First-principles data

At the r2SCAN level, the CsCl-type IrGa (210) surface (No. 221) shows a surface energy of 1.42 J/m^2.
At the r2SCAN level, the B2 LaS (221) surface shows a surface energy of 0.84 J/m^2.